Simulation summary

Task: estimate the r²SCAN result for an O atom (bonded to 2 In and 2 Zn; 3.41 Å from the defect) at interstitial H (charge +1; as a hydroxyl; nearest metals Zn at 2.5 Å, Zn at 2.5 Å, Zn at 2.7 Å, Zn at 2.7 Å and In at 2.8 Å) in a-InZnO (In:Zn = 1:2) (remark: not checked against measurements; a learned potential made the glass; without the cell's charged background, about 0.2 eV higher per unit of positive charge; with the core hole its sign may differ).
Answer: initial-state ΔBE(O 1s) vs. the O mean in the defect-free film -0.01 eV and O 1s BE shift (initial state only, same atom, defective minus pristine) 0.01 eV

Q: What does r²SCAN give for an O atom (bonded to 1 In, 1 Ga and 1 Zn; 3.92 Å from the defect) at interstitial H (charge +1; as a hydroxyl; nearest metals Ga at 2.5 Å, In at 2.7 Å, Ga at 2.9 Å, In at 3.1 Å and Zn at 3.1 Å) in amorphous InGaZnO4 generated with a cooling rate of 3 K/ps (remark: not checked against measurements; a learned potential made the glass; without the cell's charged background, about 0.2 eV higher per unit of positive charge; with the core hole its sign may differ)?
A: The initial-state ΔBE(O 1s) vs. the O mean in the defect-free film is 0.34 eV and the O 1s BE shift (initial state only, same atom, defective minus pristine) is 0.18 eV.

Task: estimate the r²SCAN result for an O atom (bonded to 2 In and 1 Ga; 3.18 Å from the defect) at an O vacancy with one H 3.5 Å away (charge -1; as H on metal; the missing O was bonded to 3 In and 1 Zn; the metals nearest to the vacant site are In at 1.9 Å, In at 2.2 Å, In at 2.2 Å, In at 2.4 Å and Zn at 2.9 Å) in amorphous In-Ga-Zn oxide (In:Ga:Zn = 4:2:3) (remark: not checked against measurements; a learned potential made the glass; it may ionize in a larger cell; metals trap two of the electrons, and in HSE06 such forms are almost never as stable as charge +1; without the cell's charged background, about 0.2 eV higher per unit of positive charge; with the core hole its sign may differ).
Answer: initial-state ΔBE(O 1s) vs. the O mean in the defect-free film -0.76 eV and O 1s BE shift (initial state only, same atom, defective minus pristine) -0.47 eV

Q: What does r²SCAN give for an O atom (bonded to 1 In and 2 Ga; 2.91 Å from the defect) at an O vacancy with one H 2.1 Å away (charge -1; as H on metal; the missing O was bonded to 3 Ga; the metals nearest to the vacant site are Ga at 1.7 Å, In at 1.7 Å, Ga at 2.7 Å, Ga at 3.3 Å and Ga at 3.4 Å) in amorphous In-Ga oxide (In:Ga = 1:1) (remark: not checked against measurements; a learned potential made the glass; metals trap two of the electrons, and in HSE06 such forms are almost never as stable as charge +1; includes a lasting rearrangement of the glass; without the cell's charged background, about 0.2 eV higher per unit of positive charge; with the core hole its sign may differ)?
A: The initial-state ΔBE(O 1s) vs. the O mean in the defect-free film is 0.06 eV and the O 1s BE shift (initial state only, same atom, defective minus pristine) is 0.38 eV.

Q: What does r²SCAN give for an O atom (bonded to 2 Ga and 1 Zn; 2.86 Å from the defect) at an O vacancy holding one H (charge +1; as H on metal; the missing O was bonded to 2 In and 2 Ga; nearest metals Ga at 1.9 Å, In at 2.3 Å, Ga at 2.5 Å, In at 2.8 Å and Ga at 3.6 Å) in In-Ga-Zn oxide (amorphous, 2:3:1 metal atomic ratio) (remark: not checked against measurements; a learned potential made the glass; without the cell's charged background, about 0.2 eV higher per unit of positive charge; with the core hole its sign may differ)?
A: The initial-state ΔBE(O 1s) vs. the O mean in the defect-free film is 0.02 eV and the O 1s BE shift (initial state only, same atom, defective minus pristine) is 0.00 eV.

Q: What does r²SCAN give for an O atom (bonded to 2 In and 1 Ga; to 3 In and 1 Ga without the defect; 3.48 Å from the defect) at an O vacancy (charge 0; the missing O was bonded to 4 In; nearest metals In at 2.0 Å, In at 2.1 Å, In at 2.5 Å, In at 2.7 Å and Ga at 3.4 Å) in In-Ga-Zn oxide (amorphous, 4:1:1 metal atomic ratio) (remark: not checked against measurements; a learned potential made the glass; with the core hole its sign may differ)?
A: The initial-state ΔBE(O 1s) vs. the O mean in the defect-free film is 0.25 eV and the O 1s BE shift (initial state only, same atom, defective minus pristine) is -0.15 eV.

Task: estimate the r²SCAN result for an O atom (bonded to 2 In and 1 Ga; 3.50 Å from the defect) at an O vacancy holding one H (charge -1; as H on metal; the missing O was bonded to 2 In and 1 Ga; nearest metals In at 1.6 Å, Ga at 1.8 Å, In at 2.5 Å, Ga at 3.1 Å and Ga at 3.3 Å) in a-InGaO (In:Ga = 1:2) (remark: not checked against measurements; a learned potential made the glass; metals trap two of the electrons, and in HSE06 such forms are almost never as stable as charge +1; without the cell's charged background, about 0.2 eV higher per unit of positive charge; with the core hole its sign may differ).
Answer: initial-state ΔBE(O 1s) vs. the O mean in the defect-free film -0.09 eV and O 1s BE shift (initial state only, same atom, defective minus pristine) -0.01 eV

Q: What does r²SCAN give for an O atom (bonded to 1 In and 2 Zn; 3.45 Å from the defect) at interstitial H (charge +1; as a hydroxyl; nearest metals In at 2.4 Å, Zn at 2.4 Å, In at 2.7 Å, Zn at 2.7 Å and In at 2.7 Å) in a-InZnO (In:Zn = 1:1) (remark: not checked against measurements; a learned potential made the glass; without the cell's charged background, about 0.2 eV higher per unit of positive charge; with the core hole its sign may differ)?
A: The initial-state ΔBE(O 1s) vs. the O mean in the defect-free film is -0.38 eV and the O 1s BE shift (initial state only, same atom, defective minus pristine) is 0.12 eV.

Q: What does r²SCAN give for an O atom (bonded to 3 Ga; 2.73 Å from the defect) at an O vacancy with one H 2.1 Å away (charge -1; as H on metal; the missing O was bonded to 3 Ga; the metals nearest to the vacant site are Ga at 1.5 Å, Ga at 1.6 Å, Ga at 2.1 Å, Ga at 3.2 Å and Zn at 3.3 Å) in a-GaZnO (Ga:Zn = 5:1) (remark: not checked against measurements; a learned potential made the glass; metals trap two of the electrons; without the cell's charged background, about 0.2 eV higher per unit of positive charge; with the core hole its sign may differ)?
A: The initial-state ΔBE(O 1s) vs. the O mean in the defect-free film is -0.79 eV and the O 1s BE shift (initial state only, same atom, defective minus pristine) is -0.18 eV.

Task: estimate the r²SCAN result for an O atom (bonded to 3 In and 1 Zn; 2.73 Å from the defect) at an O vacancy with one H 3.8 Å away (charge -1; as H on metal; the missing O was bonded to 3 In and 1 Zn; the metals nearest to the vacant site are Zn at 1.8 Å, In at 1.8 Å, In at 2.2 Å, Zn at 2.9 Å and In at 3.2 Å) in a-InZnO (In:Zn = 2:1) (remark: not checked against measurements; a learned potential made the glass; it may ionize in a larger cell; metals trap two of the electrons, and in HSE06 such forms are almost never as stable as charge +1; without the cell's charged background, about 0.2 eV higher per unit of positive charge; with the core hole its sign may differ).
Answer: initial-state ΔBE(O 1s) vs. the O mean in the defect-free film -0.10 eV and O 1s BE shift (initial state only, same atom, defective minus pristine) 0.03 eV

Q: What does r²SCAN give for an O atom (bonded to 1 Ga and 2 Zn; 2.80 Å from the defect) at an O vacancy holding two H (charge +2; as one H on metal and a hydroxyl; the missing O was bonded to 2 Ga and 1 Zn; nearest metals Ga at 1.8 Å, Zn at 2.2 Å, Ga at 2.9 Å, Zn at 3.1 Å and Ga at 3.2 Å) in a-GaZnO (Ga:Zn = 1:1) (remark: not checked against measurements; a learned potential made the glass; without the cell's charged background, about 0.2 eV higher per unit of positive charge; with the core hole its sign may differ)?
A: The initial-state ΔBE(O 1s) vs. the O mean in the defect-free film is -0.42 eV and the O 1s BE shift (initial state only, same atom, defective minus pristine) is 0.07 eV.

Task: estimate the r²SCAN result for an O atom (bonded to 2 Ga and 1 Zn; 3.08 Å from the defect) at interstitial H (charge +1; as a hydroxyl; nearest metals Ga at 2.3 Å, Ga at 2.6 Å, In at 2.7 Å, Zn at 3.0 Å and Ga at 3.2 Å) in In-Ga-Zn oxide (amorphous, 1:4:1 metal atomic ratio) (remark: not checked against measurements; a learned potential made the glass; without the cell's charged background, about 0.2 eV higher per unit of positive charge; with the core hole its sign may differ).
Answer: initial-state ΔBE(O 1s) vs. the O mean in the defect-free film 0.59 eV and O 1s BE shift (initial state only, same atom, defective minus pristine) 0.23 eV

Task: estimate the r²SCAN result for an O atom (bonded to 3 In and 1 Zn; 3.93 Å from the defect) at interstitial H (charge -1; as a hydroxyl; nearest metals Ga at 2.5 Å, In at 2.6 Å, In at 2.7 Å, Zn at 2.8 Å and In at 2.8 Å) in In-Ga-Zn oxide (amorphous, 3:1:1 metal atomic ratio) (remark: not checked against measurements; a learned potential made the glass; it may ionize in a larger cell; metals trap two of the electrons, and in HSE06 such forms are almost never as stable as charge +1; without the cell's charged background, about 0.2 eV higher per unit of positive charge; with the core hole its sign may differ).
Answer: initial-state ΔBE(O 1s) vs. the O mean in the defect-free film 0.10 eV and O 1s BE shift (initial state only, same atom, defective minus pristine) 0.24 eV

Task: estimate the r²SCAN result for an O atom (bonded to 3 In and 1 Ga; 3.57 Å from the defect) at interstitial H (charge +1; as a hydroxyl; nearest metals In at 2.6 Å, In at 2.6 Å, Ga at 2.6 Å, Ga at 2.7 Å and In at 3.0 Å) in amorphous In-Ga-Zn oxide (In:Ga:Zn = 3:2:1) (remark: not checked against measurements; a learned potential made the glass; without the cell's charged background, about 0.2 eV higher per unit of positive charge; with the core hole its sign may differ).
Answer: initial-state ΔBE(O 1s) vs. the O mean in the defect-free film 0.83 eV and O 1s BE shift (initial state only, same atom, defective minus pristine) 0.20 eV

Task: estimate the r²SCAN result for an O atom (bonded to 3 In and 2 Zn; 2.85 Å from the defect) at interstitial H (charge -1; as H on metal; nearest metals In at 1.8 Å, In at 1.9 Å, Zn at 2.2 Å, Zn at 3.5 Å and In at 3.5 Å) in a-InZnO (In:Zn = 5:1) (remark: not checked against measurements; a learned potential made the glass; usually not the lowest form at this charge; without the cell's charged background, about 0.2 eV higher per unit of positive charge; with the core hole its sign may differ).
Answer: initial-state ΔBE(O 1s) vs. the O mean in the defect-free film 0.10 eV and O 1s BE shift (initial state only, same atom, defective minus pristine) -0.01 eV

Task: estimate the r²SCAN result for an O atom (bonded to 1 Ga and 2 Zn; to 2 Ga and 2 Zn without the defect; 3.07 Å from the defect) at interstitial H (charge +1; as a hydroxyl; nearest metals Zn at 2.4 Å, Zn at 2.5 Å, Ga at 2.6 Å, Zn at 2.7 Å and Ga at 3.0 Å) in a-GaZnO (Ga:Zn = 2:1) (remark: not checked against measurements; a learned potential made the glass; includes a lasting rearrangement of the glass; without the cell's charged background, about 0.2 eV higher per unit of positive charge; with the core hole its sign may differ).
Answer: initial-state ΔBE(O 1s) vs. the O mean in the defect-free film -0.14 eV and O 1s BE shift (initial state only, same atom, defective minus pristine) -0.07 eV

Task: estimate the r²SCAN result for an O atom (bonded to 1 In and 2 Ga; 3.83 Å from the defect) at an O vacancy (charge 0; the missing O was bonded to 3 Ga; nearest metals Ga at 1.9 Å, Ga at 2.2 Å, Ga at 2.4 Å, Ga at 2.6 Å and Ga at 3.9 Å) in a-InGaO (In:Ga = 1:5) (remark: not checked against measurements; a learned potential made the glass; with the core hole its sign may differ).
Answer: initial-state ΔBE(O 1s) vs. the O mean in the defect-free film -0.06 eV and O 1s BE shift (initial state only, same atom, defective minus pristine) -0.01 eV

Task: estimate the r²SCAN result for an O atom (bonded to 1 In, 1 Ga and 1 Zn; 3.06 Å from the defect) at an O vacancy holding one H (charge +1; as H on metal; the missing O was bonded to 1 Ga and 3 Zn; nearest metals Zn at 1.7 Å, Zn at 2.1 Å, Ga at 2.7 Å, Zn at 2.7 Å and Ga at 3.5 Å) in In-Ga-Zn oxide (amorphous, 1:3:6 metal atomic ratio) (remark: not checked against measurements; a learned potential made the glass; without the cell's charged background, about 0.2 eV higher per unit of positive charge; with the core hole its sign may differ).
Answer: initial-state ΔBE(O 1s) vs. the O mean in the defect-free film -0.04 eV and O 1s BE shift (initial state only, same atom, defective minus pristine) 0.28 eV

Task: estimate the r²SCAN result for an O atom (bonded to 4 In; 3.72 Å from the defect) at interstitial H (charge +1; as a hydroxyl; nearest metals In at 2.4 Å, In at 2.6 Å, Ga at 2.8 Å, In at 2.8 Å and In at 3.0 Å) in a-InGaO (In:Ga = 3:1) (remark: not checked against measurements; a learned potential made the glass; includes a lasting rearrangement of the glass; without the cell's charged background, about 0.2 eV higher per unit of positive charge; with the core hole its sign may differ).
Answer: initial-state ΔBE(O 1s) vs. the O mean in the defect-free film 0.57 eV and O 1s BE shift (initial state only, same atom, defective minus pristine) 0.11 eV

Task: estimate the r²SCAN result for an O atom (bonded to 1 In and 3 Zn; 3.29 Å from the defect) at an O vacancy holding one H (charge -1; as H on metal; the missing O was bonded to 3 In and 1 Zn; nearest metals In at 2.1 Å, In at 2.1 Å, Zn at 2.2 Å, In at 2.6 Å and Zn at 3.7 Å) in In-Ga-Zn oxide (amorphous, 10:1:1 metal atomic ratio) (remark: not checked against measurements; a learned potential made the glass; it may ionize in a larger cell; metals trap two of the electrons, and in HSE06 such forms are almost never as stable as charge +1; without the cell's charged background, about 0.2 eV higher per unit of positive charge; with the core hole its sign may differ).
Answer: initial-state ΔBE(O 1s) vs. the O mean in the defect-free film -0.01 eV and O 1s BE shift (initial state only, same atom, defective minus pristine) 0.10 eV

Q: What does r²SCAN give for an O atom (bonded to 3 Ga; 2.41 Å from the defect) at an O vacancy holding one H (charge -1; as H on metal; the missing O was bonded to 3 Ga; nearest metals Ga at 1.5 Å, Ga at 1.7 Å, Ga at 2.0 Å, Ga at 3.1 Å and Ga at 3.3 Å) in Ga2O3 in the amorphous phase (remark: not checked against measurements; a learned potential made the glass; metals trap two of the electrons; without the cell's charged background, about 0.2 eV higher per unit of positive charge; with the core hole its sign may differ)?
A: The initial-state ΔBE(O 1s) vs. the O mean in the defect-free film is -0.34 eV and the O 1s BE shift (initial state only, same atom, defective minus pristine) is 0.00 eV.

Q: What does r²SCAN give for an O atom (bonded to 4 Zn; 3.42 Å from the defect) at an O vacancy (charge +2; the missing O was bonded to 2 In and 2 Zn; nearest metals In at 2.3 Å, In at 2.6 Å, Zn at 2.7 Å, Zn at 3.0 Å and Zn at 3.1 Å) in amorphous In-Ga-Zn oxide (In:Ga:Zn = 2:1:3) (remark: not checked against measurements; a learned potential made the glass; without the cell's charged background, about 0.2 eV higher per unit of positive charge; with the core hole its sign may differ)?
A: The initial-state ΔBE(O 1s) vs. the O mean in the defect-free film is 0.74 eV and the O 1s BE shift (initial state only, same atom, defective minus pristine) is 0.39 eV.

Task: estimate the r²SCAN result for an O atom (bonded to 1 In and 2 Ga; 3.58 Å from the defect) at interstitial H (charge -1; as H on metal; nearest metals Zn at 1.8 Å, Ga at 1.8 Å, Zn at 2.2 Å, Zn at 2.5 Å and Zn at 2.7 Å) in In-Ga-Zn oxide (amorphous, 1:1:4 metal atomic ratio) (remark: not checked against measurements; a learned potential made the glass; usually not the lowest form at this charge; without the cell's charged background, about 0.2 eV higher per unit of positive charge; with the core hole its sign may differ).
Answer: initial-state ΔBE(O 1s) vs. the O mean in the defect-free film -0.12 eV and O 1s BE shift (initial state only, same atom, defective minus pristine) -0.11 eV

Task: estimate the r²SCAN result for an O atom (neighbours Zn at 1.99 Å (which has 4 O), Zn at 2.02 Å (4 O), Zn at 2.02 Å (4 O), In at 2.21 Å (5 O); 2.44 Å from the defect) at an O vacancy (charge +2; the missing O was bonded to 2 In and 2 Zn; nearest metals Zn at 2.0 Å, In at 2.4 Å, Zn at 2.6 Å, In at 2.9 Å and Zn at 3.3 Å) in a-InZnO (In:Zn = 1:5) (remark: not checked against measurements; a learned potential made the glass; without the cell's charged background, about 0.2 eV higher per unit of positive charge; with the core hole its sign may differ).
Answer: initial-state ΔBE(O 1s) vs. the O mean in the defect-free film 0.36 eV and O 1s BE shift (initial state only, same atom, defective minus pristine) 0.78 eV